Formula & Case & Theory & Remark & Common logarithm of that cell's permeation coefficient in mol/(m s Pa) for a dilute gas at 25 °C & Common logarithm of that cell's permeation coefficient in mol/(m s Pa) for a dilute gas at 200 °C & Common logarithm of that cell's permeation coefficient in mol/(m s Pa) for a dilute gas at 400 °C & Common logarithm of that cell's permeation coefficient in mol/(m s Pa) for a dilute gas at 900 °C \\
\hline
densified amorphous SiO₂ network & one N2 molecule, diffusion bottleneck of a single cell, in an Si8O8 ring, centered 1.66 Å from the closest atom of the guest-free glass, closest contact d(N–O) = 2.49 Å & transition-state theory on r2SCAN+rVV10 & not checked against measurements; the glass is a bond-switching model; uncertain by an order of magnitude or more; a real film may be far more permeable & -45.9 & -34.7 & -28.9 & -23.0 \\